DFT results

| Crystal | Space group | Case | Functional | Remark | Result |
|---|---|---|---|---|---|
| OH⁻ attack on a SiF3-OSiH3 cluster representing SiO2 with Si–O bond rupture in aqueous medium | - | plus 4 explicit H2O, etchant conc. 1 M, proceeding associatively | LC-ωPBE-D3(BJ)/SMD//B3LYP-D4 | this method missed its lab check | G(reactant complex) − G(separated reactants) at 25 °C 35.1 kJ/mol; ΔG for forming the first intermediate, an adduct, from the separate reactants at 25 °C -79.0 kJ/mol; Gibbs energy at 25 °C of the second transition state, where the silicon–oxygen bond forms, referenced to infinitely separated reactants -44.2 kJ/mol; free energy of intermediate 2 (an adduct) with respect to the isolated reactants at 25 °C -49.3 kJ/mol; ΔG(separated reactants → adduct IM3) at 25 °C -16.7 kJ/mol; free energy of the adduct INT4 relative to the isolated reactants at 25 °C -31.1 kJ/mol |
| solid Pd(C9H5F5NO)2 (C9H5F5NO has SMILES [O-]C(=Cc1ccccn1)C(F)(F)C(F)(F)F) | - | molecular crystal, SG P21/c, 2 f.u./primitive cell | rev-vdW-DF2 | this method missed its lab check on differences between like compounds | ΔZPE of sublimation -3.0 kJ/mol |
| wurtzite AlN | #186 | Ir_Al, charge -2, spin 1, about C3v symmetry, nucleus: Al with 4 N at 1.83 to 1.93 Å, 3.09 Å from the atom with the most spin, mean of 6 alike | HSE06 | the isotropic part lacks core polarization | isotropic ²⁷Al HFCC -2.64 MHz; ²⁷Al dipolar hyperfine coupling b (A∥ = a_iso + 2b) 0.66 MHz |
| HF2⁻ attack on a TaO(OH)2-OTaO(OH)2 cluster representing Ta2O5 with Ta–O bond rupture in aqueous medium | - | 4 addl. explicit H2O, 1 M etchant, alt. path (not lowest found), ligand association at the metal first | ωB97M-V/SMD//B3LYP-D4 | this method missed its lab check; rough, as a constrained structure stands in for a saddle; the metal has fewer neighbors than in many solids, so may react far more easily than its film; the metal may hold too few waters; ωB97M-V's barriers on metals are below measured ones; forms with a further bridge, which can be much lower, were left out | free energy of activation ΔG_act (25 °C, max. rise from reactants or any prior minimum) 66.7 kJ/mol |
| a-In–Ga–Zn–O with cation ratio In:Ga:Zn = 1:3:6 | - | O atom (bonded to 1 Ga and 3 Zn; 3.11 Å from the defect) at interstitial H (charge -1; as H on metal; nearest metals Zn at 1.7 Å, Zn at 1.9 Å, Zn at 2.0 Å, Zn at 3.1 Å and Zn at 3.4 Å) | r2SCAN | not checked against measurements; a learned potential made the glass; usually not the lowest form at this charge; includes a lasting rearrangement of the glass; without the cell's charged background, about 0.2 eV higher per unit of positive charge; with the core hole its sign may differ | O 1s binding energy shift in the initial-state approximation, relative to the O mean in the pristine film -0.02 eV; ΔEB(O 1s, initial state) with respect to the same site in the defect-free cell 0.00 eV |
| adsorbate-free Ag(111) | - | Cl atom (in Cl3Ti; bonded to Ti; one of 3 alike) of the adsorbed product of the step TiCl4 → TiCl3* + Cl*, 0.87 nm⁻² coverage | r2SCAN ΔSCF on r2SCAN+rVV10 geometries | not checked against measurements; the product may have lower forms | Cl 2p3/2 binding energy shift relative to Cl bonded to Ti in gas-phase TiCl4 (work function of the adsorbate-free surface added) -2.80 eV; Cl 2p3/2 BE shift, initial-state part (adsorbate-free surface WF added, reference: Cl bonded to Ti in gas-phase TiCl4) -0.41 eV; electronic relaxation part of the work-function-corrected chlorine 2p3/2 XPS shift vs. Cl attached to Ti in TiCl4 vapour (Φ of the adsorbate-free surface added) -2.39 eV |
| cleavage of the Ga-O bond in Ga(OH)2(H2O)-OSi(OH)3 (a model cluster for Ga silicate) by aqueous H3PO4 | - | 3 additional explicit waters, etchant concentration 1 mol/L, via initial coordination of the entering group to the metal | ωB97M-V/SMD//B3LYP-D4 | this method missed its lab check; the change with temperature is unreliable; the metal has fewer neighbors than in many solids, so may react far more easily than its film; the metal may hold too few waters; ωB97M-V's barriers on metals are below measured ones; forms with a further bridge, which can be much lower, were left out | free energy of activation ΔG_act (80 °C, max. rise from reactants or any prior minimum) 31.2 kJ/mol; per-bond log10 TST rate (rate in s⁻¹) for 1 M etchant at T = 80 °C 8.3; free energy of activation ΔG_act (160 °C, max. rise from reactants or any prior minimum) 34.7 kJ/mol; per-bond log10 TST rate (rate in s⁻¹) for 1 M etchant at T = 160 °C 8.8 |
| sapphire (Al2O3) | - | Nb_Al, charge 0, spin 1, about C3 symmetry, nucleus: Al with 6 O at 1.84 to 2.01 Å, 2.78 Å from the atom with the most spin | DD-PBE0 on HSE06 geometries | the isotropic part lacks core polarization | isotropic ²⁷Al HFCC -1.32 MHz; ²⁷Al dipolar hyperfine coupling b (A∥ = a_iso + 2b) 0.61 MHz |
| a-In–Ga–Zn–O with cation ratio In:Ga:Zn = 2:1:3 | - | O atom (bonded to 2 In and 1 Zn; 3.33 Å from the defect) at an O vacancy holding two H (charge +2; as one H on metal and a hydroxyl; the missing O was bonded to 3 In and 1 Zn; nearest metals In at 2.1 Å, In at 2.1 Å, Zn at 2.5 Å, In at 2.6 Å and Zn at 3.2 Å) | r2SCAN | such values missed their lab check; a learned potential made the glass | nuclear quadrupole coupling constant C_Q of ¹⁷O 3.19 MHz; quadrupolar asymmetry parameter ηQ 0.78 |
| adsorbate-free Ru(0001) | - | band of the Ta-Cl stretch of Cl bonded to Ta (one mode per cell) at the reacting site after the step TaCl5 → TaCl4* + Cl*, simulation cell of 1.0 nm² | r2SCAN+rVV10 | such values missed their lab check in r2SCAN+rVV10; the product may have lower forms | harmonic vibrational frequency 369 cm^-1 |
| zinc-blende GaP | #216 | H_i–V_Ga, charge -1, spin 1/2, about Cs symmetry, nucleus: P with 3 Ga at 2.35 to 2.36 Å, with the most spin | DD-PBE0 on HSE06 geometries | the isotropic part lacks core polarization | isotropic ³¹P hyperfine coupling constant 323 MHz; ³¹P dipolar HFC A_dip (A∥ = A_iso + 2A_dip) 183 MHz |
| wurtzite ZnO(10-10) face after fluorination to 11.9 F atoms per nm² | - | C atom (bonded to 2 H, C and S) of intact adsorbed EtSH, 0.75 nm⁻² coverage | HSE06 ΔSCF on r2SCAN+rVV10 geometries | not checked against measurements; the surface is metastable, as it has a lower form; a bond of the surface opens | ΔBE(C 1s) relative to C bonded to 2 H, C and S in gaseous C2H5SH 0.94 eV |
| reaction RhCp(CO)2* → Rh(cyclo[CCHCHCHCH])(CO)2* + H* on Rh(211) precovered with 7.9 NH per nm² | - | A = 1.78 nm² | optB88-vdW//rev-vdW-DF2 | the same calculation in rev-vdW-DF2 missed its lab check on clean surfaces' barriers; the barrier may be too low, as DFT didn't follow the whole path; DFT didn't follow the whole path; the saddle is mainly another motion than the bond's breaking | transition-state level on the energy profile, with the gas-phase reactant as zero -1.92 eV |
| gallium zinc oxide (amorphous, 2 Ga per 1 Zn) | - | Zn atom (bonded to 4 O; 3.15 Å from the defect) at an O vacancy (charge +2; the missing O was bonded to 2 Ga and 1 Zn; nearest metals Zn at 1.7 Å, Ga at 2.2 Å, Ga at 2.6 Å, Ga at 3.1 Å and Zn at 3.1 Å) | HSE06 on r2SCAN geometries | such values missed their lab check; a learned potential made the glass; includes a lasting rearrangement of the glass | ⁶⁷Zn C_Q -23.7 MHz |
| bare monoclinic-phase ZrO2 (-111) substrate | - | N atom (bonded to 3 C, and to Zr of the surface) of intact adsorbed NMe3, 0.75 nm⁻² coverage | HSE06 ΔSCF on r2SCAN+rVV10 geometries | not checked against measurements | core-level N 1s binding-energy shift (relative to N bonded to 3 C in gaseous NMe3) 0.65 eV |
| CTi | #225 | Pd_i | PBEsol on r2SCAN geometries | not checked against measurements; it pushes an atom of C off its site | heat of solution of Pd from bulk palladium 6.40 eV |